RPBE//r2SCAN+rVV10 gives the reaction H* + H* → H2(g) (recombinative desorption) at two bonded surface atoms (In-H and As-H) on otherwise clean GaAs(110) (1.35 nm² cell) (remark: r2SCAN+rVV10 missed its lab check on barriers; a higher saddle may lie on the way) an activation energy E$_{a}$ of 1.34 eV and a reverse reaction barrier relative to the adsorbed product state of 1.60 eV.
r2SCAN gives indium at the nitrogen position (In$_{\mathrm{N}}$) in ZrN (Fm-3m) (Δμ$_{i}$ ≤ 0 and vacancy E$_{f}$ ≥ 0 as the only bounds on the rich limits, no limits from other compounds) (remark: not checked against measurements) a heat of solution of bulk indium at the Zr-rich limit of 6.98 eV and a heat of solution of bulk indium at the N-rich limit of 9.19 eV.
transition-state theory on RPBE//r2SCAN+rVV10 predicts that the etch step (*Si)2(*SiI)SiI + H2O(g) → (*Si)2(*SiI)Si(OH) + HI(g) (H2O replacing I) on Si(100)-(2×1), with one I on each dimer atom (1.18 nm² cell) (remark: r2SCAN+rVV10 missed its lab check on barriers; a higher saddle may lie on the way; includes the strain of a crowded layer) has a log10 of the rate of passage through the TS in s⁻¹ per free site from the gas-phase reactant at 1 Torr and 25 °C of -20.6, a log10 of the rate of passage through the TS in s⁻¹ per free site from the gas-phase reactant at 1 Torr and 250 °C of -11.2 and a log10 of the rate of passage through the TS in s⁻¹ per free site from the gas-phase reactant at 1 Torr and 600 °C of -6.1.
DD-r2SCAN predicts that C on Si's site next to a vacancy of Si in 4H-SiC (P63mc) (in its lowest form at each charge) (remark: the spin is unsure; not checked against measurements) has a ΔV$_{rel}$ (q = -1, E$_{F}$ = E$_{V}$) of -6.8 Å^3, a charge-state -1 relaxation volume, Fermi level pinned to the conduction band edge of -7.3 Å^3, a gradient of formation energy against tensile biaxial strain, (001) plane, charge -1, p-type limit (E$_{F}$ at VBM) of 221 meV/%, a lowest slope of formation energy vs. tensile strain among defect orientations, uniaxial stress along [100], charge -1, Fermi level at the valence band maximum of 85 meV/% and a maximum strain derivative of the defect formation energy over orientations, uniaxial tension along [100], charge state -1, Fermi level at the VBM of 94 meV/%.
r2SCAN on r2SCAN+rVV10 geometries gives a Pca2_1 ZrO$_{2}$ (100) slab in vacuum (6 cation layers) (P ∥ c, 1 HF(ads) per face, 26 Å² cell) (remark: not checked against measurements; the bare film is only metastable) a [E(slab + n HF) − E(bare slab) − n E(HF)]/n of -2.331 eV.
RPBE//rev-vdW-DF2 gives the reaction C2H6* → 2 CH3* on Al/Cu-terminated η2-CuAl(001) (axes b < c < a) (remark: the reactant is unbound in this method, so this means little) a forward activation barrier from the adsorbed reactant of 2.28 eV.
r2SCAN on r2SCAN+rVV10 geometries gives a surface O atom (bonded to 3 Ti, and to Mo of the adsorbate; 0.1 Å below the adsorbate-free surface's top heavy atom) beside intact adsorbed MoF6 on clean anatase-TiO$_{2}$(101) slab (θ = 0.86 nm⁻²) (remark: at best metastable, as a reacted form is lower) a net Bader charge of the oxygen atom in the ground state of -1.18 e and a Q$_{Bader}$ of O (final state, incl. core-hole charge) of -0.78 e.
r2SCAN gives silicon at the lanthanum position (Si$_{\mathrm{La}}$) in A-La$_{2}$O$_{3}$ (charge +1, nearly C3v symmetry, local vibrational mode: the 2nd highest of 3, mostly of atoms other than the defect's Si) (remark: its lab check passed, but had no case like this) a ²⁸Si→³⁰Si isotope shift of the harmonic frequency for the defect's Si atom of -1.2 cm⁻¹.
LAK with a full core hole on r2SCAN geometries predicts that an O atom (neighbours Ga at 1.83 Å (which has 4 O), Ga at 1.85 Å (4 O), Zn at 1.98 Å (4 O)) in amorphous Ga-Zn mixed oxide with a molar Ga-to-Zn ratio of 2:1 (quenched, defect-free, sample ID 6, 1 eV broadening applied, energy calibrant: measured ZnO peak) (remark: such values missed their lab check; a learned potential made the glass) has an O K-edge absorption onset at a cross section of 0.25 Mb of 532.55 eV, an E$_{centroid}$ (O K-edge XAS, 528–548 eV) of 538.80 eV, an O K-edge XAS peak position (1st of 3 peaks) of 534.3 eV, an energy of the 2nd of 3 maxima in the oxygen K-edge X-ray absorption spectrum of 539.4 eV and a hν at O K-edge XAS peak 3 of 3 of 542.9 eV.
rev-vdW-DF2//r2SCAN+rVV10 predicts that the ligand transfer F* + AlCl2(CH3) → Cl* + AlFCl(CH3), which hands Cl to a top Hf atom (originally bonded to 6 F) on (100) surface of HfF$_{4}$ (1.52 nm² surface cell) (remark: not checked against measurements) has an adsorption energy before reaction (negative if bound) of -1.41 eV, an E$_{rxn}$, isolated reactants to isolated products of -0.01 eV, a final-state energy before desorption, relative to the separated reactants of -1.53 eV and a ΔE$_{des}$ of the gaseous product of 1.53 eV.
LDA on r2SCAN+rVV10 geometries gives a polar Pca2_1 Hf$_{0.5}$Zr$_{0.5}$O$_{2}$(001) slab between two RuAl(110) electrodes held at the same potential (8 cation planes thick, ordered alloy, CsCl-type RuAl strained to fit the film, abrupt single-domain model, polarization counted from cubic fluorite, with 1/2 O removed for each outermost cation at its top interface) (remark: not checked against measurements) a change in mean electron barrier of both interfaces on polarization reversal (P$_{up}$ − P$_{down}$) of 0.05 eV and an energy asymmetry between the polar states, E(P$_{up}$) − E(P$_{down}$) of 0.11 J m⁻².
rev-vdW-DF2 gives the band of the Hf-O stretch of O bonded to Ge and Hf (mixed with the motion of the slab's own bonds; Ge-O stretch of O bonded to Ge and Hf; 2 modes per cell) at the reacting site after the step O-H* + Hf(NEtMe)4 → O-Hf(NEtMe)3* + HNEtMe on (2×1)-reconstructed Ge(100) surface with each dimer capped by one OH and one H and all OH on the same side of the row (cell area 1.3 nm²) (remark: the product may have lower forms) a bond length averaged over the stretching bonds of 1.960 Å.
r2SCAN gives InAlP2 (P-4m2) with Mg on 3.12% of the Al sites (3.4×10²⁰ cm⁻³) (ordered alloy, periodic array of neutral dopants, at the undoped r2SCAN lattice) (remark: the same calculation in HSE06 missed its lab check) a change in m$_{opt}$ with SOC relative to without SOC (undoped host, RBA, matched hole density) of 3 %.
r2SCAN gives InP (P6$_{3}$mc) (B4 structure, fully relaxed (pure) shear in the (0001)[1-100] system) a ρv² of the slowest elastic wave under 28% shear strain of 6.5 GPa.
r2SCAN+rVV10 predicts that a Si dangling bond backed by two Si and one O near the SiO$_{2}$/Si$_{0.75}$Ge$_{0.25}$(001) interface, with the Si$_{0.75}$Ge$_{0.25}$ strained to Si (0.7 Å into the Si0.75Ge0.25 from interface 2, total charge 0, reaction: Si• + H2O → Si-OH + H) (remark: one path at one site in one model; the bonds that change differ from those named; the released atom ends up bonded, not free; only one step of a longer route, starting from an intermediate; not checked against measurements) has an energy of the transition state with respect to the neutral dangling bond plus free H$_{2}$O of 0.59 eV.
r2SCAN predicts that interstitial Cl in amorphous InGaZnO4 (charge -1, as a chloride ion, with Cl bonded to Zn at 2.39 Å, Ga at 2.57 Å, In at 2.57 Å) (remark: a learned potential made the glass) has an ω$_{max}$ of the defect (harmonic, host fixed) of 284 cm⁻¹ and a net atomic charge of that Cl from Bader analysis of -0.69 e.
DD-PBE0 on HSE06 geometries predicts that La on Hf's site next to Y on Hf's site in HfO2 (Pca21) (charge -1, spin 1/2, about C1 symmetry, nucleus: O with 1 O at 2.12 Å, 3 Hf at 2.18 to 2.23 Å and 1 Y at 2.40 Å, 2.12 Å from the atom with the most spin) (remark: this charge is never the stable one; the electron may be partly the host's own) has an isotropic ¹⁷O HFCC of -61.9 MHz, a uniaxial hyperfine constant b of the oxygen-17 nucleus (A∥ = a + 2b) of -58.8 MHz, an oxygen-17 quadrupole coupling constant (QCC) of -5.67 MHz and an atomic spin population (Voronoi partitioning) of 0.357 electrons.
r2SCAN predicts that yttrium at the zirconium position (Y$_{\mathrm{Zr}}$) in ordered Hf$_{0.5}$Zr$_{0.5}$O$_{2}$ (Pc) (spin magnetic moments of 2 and 1 μB in charge states +1 and 0, respectively) (remark: the same atoms are lower as another defect; one charge would lose its carrier to a band; the host also self-traps holes; from an extrapolated curve; such barriers missed their lab check, and real ones can be far lower) has a ΔE$_{b}$ for hole capture, q = 0 (classical, from potential energy curves along the configuration coordinate) of 0.24 eV and a Marcus-theory energy barrier to hole capture, initial charge 0 of 0.25 eV.
HSE06 ΔSCF on r2SCAN+rVV10 geometries gives a Ta atom (in C6H18N3Ta; bonded to 3 N, and to 2 O of the surface) of the adsorbed product of the step O-H* + O-Ta(NMe2)4* → (O)2Ta(NMe2)3* + HNMe2 (earlier: Ta(NMe2)5 binds at O-H and loses NMe2 as HNMe2) on a-SiO$_{2}$ functionalized with OH at 4.1 groups/nm² (θ = 0.69 nm⁻²) (remark: not checked against measurements; one small patch, and a learned potential made the glass; the surface is metastable, as it has a lower form; the product may have lower forms; less sure for a transition metal in a compound) a chemical shift of the Ta 4f7/2 binding energy relative to Ta bonded to 5 N in gaseous Ta(NMe2)5 of 1.19 eV.
optB88-vdW//rev-vdW-DF2 gives IrH(PF$_{3}$)$_{4}$ on the (111) surface of iridium precovered with 5.6 NH species per nm² (surface cell area 1.61 nm²) (remark: the same calculation in rev-vdW-DF2 missed its lab check on clean surfaces; the layer has a lower arrangement that the search missed; the search may have missed a lower arrangement of the layer) an adsorption energy ΔE$_{ads}$ (exothermic negative) of -1.03 eV.
r2SCAN + T-matrix and Boltzmann transport predicts that arsenic at the oxygen position (As$_{\mathrm{O}}$) in cubic In$_{2}$O$_{3}$ (q = +3, As relaxed into a vacancy–As_i-like complex, phonon–electron scattering omitted, n$_{def}$ = 1 × 10^20 cm^-3) (remark: this method missed its lab check on dopants that give free carriers; the defect's scattering is probably a little low) has a phonon thermal conductivity at 200 K of 10.4 W/(m K), a phonon thermal conductivity at 400 K of 6.18 W/(m K) and a phonon thermal conductivity at 600 K of 4.64 W/(m K).
ωB97X-D3(BJ) predicts that the product complex of the gas-phase ligand exchange RuHCl3 + SiH4 → RuH2Cl2 + SiH3Cl (singlet) (remark: a ground state's spin is unsure) has a ΔS with respect to the free reactants at 298 K and 1 bar of -149.2 J/(mol K).
transition-state theory with Eckart tunneling on PBE0-D3(BJ)//ωB97X-D3(BJ) predicts that the gas-phase reaction Mo(MeCp)(CO)(NO) + Si(NH2)(OSiH3)3 → MoH(NHSi(OSiH3)3)(MeCp)(CO)(NO) (second reactant: a molecular model of an amino group on oxide; surface modeled: silicon oxynitride) (remark: not checked against measurements; overstated, as the saddle lies below the reactants; the pair may be trapped as a complex) has a log10 of the high-pressure-limit rate constant (cm³ molecule⁻¹ s⁻¹) at 100 °C of -14.0, a log10 of the high-pressure-limit rate constant (cm³ molecule⁻¹ s⁻¹) at 200 °C of -14.8, a log10 of the high-pressure-limit rate constant (cm³ molecule⁻¹ s⁻¹) at 300 °C of -15.3 and a log10 of the high-pressure-limit rate constant (cm³ molecule⁻¹ s⁻¹) at 400 °C of -15.7.
optB86b-vdW on r2SCAN geometries predicts that K migration by the vacancy mechanism in Ti2N (P42/mnm) (on Ti's site, paired with a vacancy of Ti) (remark: not checked against measurements; activation energies built on it missed their lab check) has an energy barrier for migration parallel to [001] of 3.05 eV, an upper bound on the migration barrier for three-dimensional diffusion of 3.47 eV and a maximum saddle-point energy of the dopant-moving jumps, with the lowest dopant–vacancy pair as zero of 3.05 eV.
r2SCAN predicts that an O atom (bonded to 2 In and 2 Ga; 2.64 Å from the defect) at an O vacancy (charge +2; the missing O was bonded to 2 In and 2 Ga; nearest metals In at 2.1 Å, Ga at 2.2 Å, In at 2.2 Å, Ga at 2.5 Å and Ga at 3.7 Å) in amorphous In-Ga oxide (In:Ga = 2:1) (remark: such values missed their lab check; a learned potential made the glass; the sign means little, as η is near 1) has a ¹⁷O quadrupole coupling C_Q (eQV_zz/h) of -2.58 MHz and an asymmetry η$_{Q}$ of the quadrupole coupling tensor of 0.96.
rev-vdW-DF2 predicts that Al(CH$_{3}$)$_{2}$Cl on the Al/Ru-terminated (110) surface of RuAl (remark: some starts fell apart, so it may be short-lived) has an Al–Cl bond length in the adsorbate of 2.25 Å.
HSE06 on r2SCAN geometries gives an O atom (bonded to 3 Ga; 2.74 Å from the defect) at an O vacancy (charge 0; the missing O was bonded to 1 In and 2 Ga; nearest metals In at 1.2 Å, Ga at 1.6 Å, Ga at 3.2 Å, Ga at 3.3 Å and Ga at 3.4 Å) in non-crystalline In–Ga–Zn oxide with [In]:[Ga]:[Zn] = 1:4:1 (remark: such values missed their lab check; a learned potential made the glass; includes a lasting rearrangement of the glass) a ¹⁷O quadrupole coupling C_Q (eQV_zz/h) of 6.09 MHz.
r2SCAN gives a Ga atom (neighbours O at 1.84 and 1.92 Å; H at 1.63 Å; nearest metal In at 2.88 Å; 1.63 Å from the defect) with the most spin in its sphere at an O vacancy holding one H (charge 0; as H on metal; the missing O was bonded to 3 In and 1 Ga; nearest metals Ga at 1.7 Å, In at 2.2 Å, In at 2.7 Å, In at 2.8 Å and Ga at 3.5 Å) in amorphous In-Ga mixed oxide with a molar In-to-Ga ratio of 1:1 (remark: not checked against measurements; a learned potential made the glass; this method's Ga and In couplings were 30 to 70% too small in two measured radicals; the isotropic part lacks core polarization; this form is never the stable one in HSE06) an A$_{iso}$(⁶⁹Ga) of 2178 MHz, a gallium-69 principal hyperfine value of least magnitude of 2098 MHz, a principal ⁶⁹Ga hyperfine coupling constant of intermediate magnitude of 2105 MHz and a largest-magnitude ⁶⁹Ga A-tensor principal component of 2330 MHz.
DD-RSH-CAM predicts that scandium at the bismuth position (Sc$_{\mathrm{Bi}}$) in paraguanajuatite (Bi$_{2}$Se$_{3}$) (remark: this method missed its lab check) has a sole stable charge state of 0.00 e.
PBEsol ΔSCF on r2SCAN+rVV10 geometries gives an I atom (bonded to 3 Cu of the surface; one of 3 alike) of reacted GaI3 (split into GaI (on Cu) and 2 × I (on Cu)) on adsorbate-free Cu (111) facet (θ = 1.14 nm⁻²) (remark: not checked against measurements; other products may be lower) a BE(I 3d5/2) + Φ(adsorbate-free surface) − BE(I 3d5/2, I bonded to Ga in GaI$_{3}$ gas) of -2.15 eV.
LDA gives antipolar orthorhombic (Pbca) ZrO2 with La on 6.25% of the cation sites and compensating vacancies on 1.56% of the O sites (clamped to the polar phase's (111) plane at +3% biaxial strain, in its own lowest orientation, one quasi-random Zr30La2O63 cell) (remark: not checked against measurements) a shortest edge length of the pseudo-cubic unit cell of 5.111 Å, an intermediate pseudocubic lattice parameter of 5.112 Å and a largest of the three pseudocubic cell lengths of 5.281 Å.
r2SCAN+rVV10 on r2SCAN geometries gives an additional rhodium atom in the amorphous GeO$_{2}$ matrix (q = -1, midgap Fermi level, mean over the most stable site in each supercell) (remark: not checked against measurements; a learned potential made the glass) a solution energy referenced to bulk Rh of 3.53 eV and an E$_{sol}$ vs. isolated Rh atom of -2.26 eV.